crystal & symmetry & case & theory & remark & result \\
\hline
Al1 Bi1 O6 Sr3 & P21/c & - & r2SCAN meta-GGA & without LO-TO splitting & top optical phonon 770 cm-1 \\
BaMg4Mn6O15 & Im-3m & - & r²SCAN+U & - & rms displacement along one axis at 298 K (Ba) 0.180 Å; rms displacement along one axis at 298 K (Mg) 0.072 Å; rms displacement along one axis at 298 K (Mn) 0.060 Å; rms displacement along one axis at 298 K (O) 0.080 Å \\
SrCa3Sn2 & Pmc21 & electrons & r²SCAN + SOC & The undoped crystal's own electrons and holes change the coefficient by 10 μV/K or more up to 10¹⁸ per cm³ at 600 K and up to 10¹⁹ at 900 K, and the second set's often at heavier doping and lower temperature too. Those values hang on the gap, and on giving electrons and holes the same relaxation time. r2SCAN usually makes a gap too narrow. HSE06 gives these bands a gap of 0.57 eV & Seebeck coefficient at 300 K (doping 1e+18 per cm³) -373 μV/K; Seebeck coefficient at 300 K (doping 1e+19 per cm³) -192 μV/K; Seebeck coefficient at 300 K (doping 1e+20 per cm³) -99 μV/K; Seebeck coefficient at 300 K (doping 1e+21 per cm³) -44 μV/K \\
Au1 Co1 O2 & R-3m & calculated at 300 K & r²SCAN+U & - & median free path (heat carriers) 100 nm; median speed (heat carriers) 3.8 km/s; median lifetime (heat carriers) 22 ps \\
Hf1 O3 Zn1 & R-3c & mobile holes (h⁺) & r²SCAN + SOC & - & Seebeck coefficient at 900 K (doping 1e+18 per cm³) 833 μV/K; Seebeck coefficient at 900 K (doping 1e+19 per cm³) 635 μV/K; Seebeck coefficient at 900 K (doping 1e+20 per cm³) 438 μV/K; Seebeck coefficient at 900 K (doping 1e+21 per cm³) 251 μV/K \\
matteuccite (NaHSO4·H2O) & - & - & r2SCAN meta-GGA & - & isochoric specific heat at 298 K 1.02 J/(g K) \\
B4 Mo1 Y1 & Pbam & conduction electrons & r²SCAN + SOC & The undoped crystal's own electrons and holes change the coefficient by 10 μV/K or more up to 10¹⁸ per cm³ at 300 K, up to 10¹⁹ at 600 K and up to 10²⁰ at 900 K, and the second set's often at heavier doping and lower temperature too. Those values hang on the gap, and on giving electrons and holes the same relaxation time. r2SCAN usually makes a gap too narrow. HSE06 gives these bands a gap of 0.54 eV & Seebeck coefficient at 900 K (doping 1e+18 per cm³) -17 μV/K; Seebeck coefficient at 900 K (doping 1e+19 per cm³) -42 μV/K; Seebeck coefficient at 900 K (doping 1e+20 per cm³) -212 μV/K; Seebeck coefficient at 900 K (doping 1e+21 per cm³) -166 μV/K \\
Cu2 La3 O8 Y1 & P4mm & - & r2SCAN meta-GGA & has imaginary modes; without LO-TO splitting & top optical phonon 534 cm-1 \\
scheelite-type SrMoO4 & I41/a & conduction electrons & r²SCAN + SOC & - & Seebeck coefficient at 600 K (doping 1e+18 per cm³) -728 μV/K; Seebeck coefficient at 600 K (doping 1e+19 per cm³) -530 μV/K; Seebeck coefficient at 600 K (doping 1e+20 per cm³) -334 μV/K; Seebeck coefficient at 600 K (doping 1e+21 per cm³) -156 μV/K \\
Ge1 S3 Si1 & P21/c & - & r²SCAN+rVV10 & without LO-TO splitting & top optical phonon 604 cm-1 \\
Ba1 Bi2 O1 Sr3 & I4mm & - & r²SCAN+rVV10 and r²SCAN & - & strongest Raman line 75 cm-1; strongest Raman line percent of area 28; strongest Raman line efficiency 650 ×10⁻⁹ per cm per sr; total Raman efficiency 2300 ×10⁻⁹ per cm per sr; mean electronic permittivity 8.24 \\
Bi1 Fe2 O6 Y1 & R3 & calculated at 300 K & r²SCAN+U & - & lattice thermal conductivity (a) 3.9 W/(m K); lattice thermal conductivity (b) 3.9 W/(m K); lattice thermal conductivity (c) 3.5 W/(m K) \\